DFT results

| Compound | Space group | Theory | Result |
|---|---|---|---|
| Cl1 In1 S1 | P2₁/c | r2SCAN + SOC | valence-band spin-splitting energy 0.00 meV; coefficient α of the SOC-induced valence-band spin splitting 0.00 eV Å; conduction-electron spin splitting 0.00 meV; spin-splitting coefficient α for conduction electrons 0.00 eV Å |
| NaLiReBr6 | P-31c | r2SCAN+rVV10 | in-plane (ab) hole effective mass 4.8 mₑ; hole effective mass along the c axis 6.6 mₑ |